{"formula": "ZnCu2Cl4", "sg": "Pmn2_1", "xc": "r2SCAN", "density [g/cm³]": 3.65, "energy above competing phases [meV/atom]": 28, "cohesive energy [eV/atom]": 2.97}